DFT results

ordered Ge₀.₁Sn₀.₉ (R3m, no. 160) (under biaxial strain of +1.5% in the (0001) plane) was studied in DFT (r2SCAN), where its out-of-plane strain ε⊥ for the (0001) orientation equals -0.715 %.
Within r²SCAN+D3(BJ), WVS₃Se (P3m1, no. 156) (under biaxial strain of +1.5% in the (0001) plane) is found to have an out-of-plane strain ε⊥ for the (0001) orientation of -0.571 %.
Within hybrid DFT (HSE06), Pb₂Ge₂STe₃ (R3m, no. 160) (under biaxial strain of +3.6% in the (0001) plane) is found to have an out-of-plane strain ε⊥ for the (0001) orientation of -3.848 %.
NbWSSe3 (P3m1) (-0.8% biaxial strain in the (0001) plane) was studied in r²SCAN+D3(BJ), where its out-of-plane strain ε⊥ for the (0001) orientation equals 0.260 %.
Within DFT (r2SCAN), delafossite silver aluminium oxide (R-3m, no. 166) (under biaxial strain of +1% in the (0001) plane) is found to have an out-of-plane strain ε⊥ for the (0001) orientation of -0.268 %.
ordered GaTe₀.₅S₀.₅ (P6₃mc, no. 186) (under biaxial strain of +0.8% in the (0001) plane) was studied in HSE06+D3, where its out-of-plane strain ε⊥ for the (0001) orientation equals -0.206 %.
ordered ZnSe₀.₅Te₀.₅ (R3m, no. 160) (under biaxial strain of +1% in the (0001) plane) was studied in DFT (r2SCAN), where its out-of-plane strain ε⊥ for the (0001) orientation equals -0.565 %.
Within r²SCAN+rVV10, Zr2SSeTe2 (P3m1) (-2% biaxial strain in the (0001) plane) is found to have an out-of-plane strain ε⊥ for the (0001) orientation of 1.292 %.
Within DFT (r2SCAN), GaAlBAs3 (P3m1) (-1.5% biaxial strain in the (0001) plane) is found to have an out-of-plane strain ε⊥ for the (0001) orientation of 0.607 %.
Within DFT (PBEsol), PuCl3 (P63/m) (+4.5% biaxial strain in the (0001) plane) is found to have an out-of-plane strain ε⊥ for the (0001) orientation of -3.723 %.
KZn2BO3Cl2 (R32) (+0.75% biaxial strain in the (0001) plane) was studied in hybrid DFT (HSE06), where its out-of-plane strain ε⊥ for the (0001) orientation equals -0.919 %.
Within DFT (r2SCAN), Mn₂Ge (P6₃/mmc, no. 194) (under biaxial strain of -0.5% in the (0001) plane) is found to have an out-of-plane strain ε⊥ for the (0001) orientation of 0.108 %.
Sn₄Si₃C (P3m1, no. 156) (under biaxial strain of +0.75% in the (0001) plane) was studied in DFT (r2SCAN), where its out-of-plane strain ε⊥ for the (0001) orientation equals -0.264 %.
1T-hafnium(IV) selenide (P-3m1, no. 164) (under biaxial strain of -3.6% in the (0001) plane) was studied in r²SCAN+D3(BJ), where its out-of-plane strain ε⊥ for the (0001) orientation equals 1.439 %.
Within DFT (r2SCAN), zinc hexafluorostannate (R-3, no. 148) (under biaxial strain of -3% in the (0001) plane) is found to have an out-of-plane strain ε⊥ for the (0001) orientation of 1.917 %.
ferroelectric lithium metaniobate (R3c, no. 161) (under biaxial strain of +1% in the (0001) plane) was studied in DFT (r2SCAN), where its out-of-plane strain ε⊥ for the (0001) orientation equals -0.554 %.
gamma′-gallium monoselenide (under biaxial strain of -3% in the (0001) plane) was studied in HSE06+D3, where its out-of-plane strain ε⊥ for the (0001) orientation equals 1.417 %.
Within DFT (r2SCAN), GaAlBP₃ (P3m1, no. 156) (under biaxial strain of +0.75% in the (0001) plane) is found to have an out-of-plane strain ε⊥ for the (0001) orientation of -0.291 %.
Within hybrid DFT (HSE06), MgZn₄Se₃Te₂ (R3m, no. 160) (under biaxial strain of -2% in the (0001) plane) is found to have an out-of-plane strain ε⊥ for the (0001) orientation of 1.238 %.
Within r²SCAN+D3(BJ), 3R-indium(II) selenide (under biaxial strain of +1.2% in the (0001) plane) is found to have an out-of-plane strain ε⊥ for the (0001) orientation of -0.909 %.
3R-tungsten(IV) selenide (under biaxial strain of +0.5% in the (0001) plane) was studied in rev-vdW-DF2, where its out-of-plane strain ε⊥ for the (0001) orientation equals -0.370 %.
Within DFT (r2SCAN), V₆Mo (R-3, no. 148) (under biaxial strain of +3% in the (0001) plane) is found to have an out-of-plane strain ε⊥ for the (0001) orientation of -4.299 %.
InGa5P5Sb (P3m1) (+1.2% biaxial strain in the (0001) plane) was studied in DFT (r2SCAN), where its out-of-plane strain ε⊥ for the (0001) orientation equals -0.434 %.
SnGe₄Se₄Te (R3m, no. 160) (under biaxial strain of -1.5% in the (0001) plane) was studied in DFT (r2SCAN), where its out-of-plane strain ε⊥ for the (0001) orientation equals 3.200 %.